crystal & space group & functional & result & measured \\
\hline
tetragonal MgIn$_2$Te$_4$ & I$\bar{4}$2m, No. 121 & rev-vdW-DF2 & enthalpy of formation -0.45 eV atom⁻¹ & - \\
cubic NaPaKr$_2$Cl$_6$ & Fm$\bar{3}$m, No. 225 & DFT (r2SCAN) & enthalpy of formation -1.71 eV atom⁻¹ & - \\
RbBi2F7 & Pmmn & DFT-PBEsol & density 5.84 g cm⁻³ & - \\
tetragonal KCu$_2$S$_2$ & P4$_2$/m, No. 84 & r2SCAN+rVV10 & minimum plasma energy over polarizations 0.35 eV; fraction of incident solar radiation absorbed by a flat surface 72 %; plasmonic quality factor −ε$_1$/ε$_2$ at 1064 nm 1.19; optical reflectivity at a wavelength of 1064 nm 43 %; luminous transmittance in daylight (10 nm film) 88 %; difference in %R between polarizations (λ = 1064 nm) 76 points & - \\
Be2ThB2O7 & Pnma & DFT (r2SCAN) & mean atomic volume 8.4 Å³/atom & - \\
rhombohedral NaHS & R3m, No. 160 & rev-vdW-DF2 & density 1.84 g cm⁻³; E$_{compound}$ − E$_{competing}$ phases -79 meV per atom & NaHS (R-3m): density 1.79 g/cm³ (given as specific gravity) \\
monoclinic NaCa$_3$SbO$_6$ & C2, No. 5 & DFT (r2SCAN) & mean atomic volume 13.9 Å³/atom & - \\
hexagonal Zr$_5$SiSb$_3$ & P6$_3$/mcm, No. 193 & DFT (r2SCAN) & density 7.47 g cm⁻³; E$_{coh}$ 5.42 eV atom⁻¹; N(E$_F$) 0.42 per eV per atom & - \\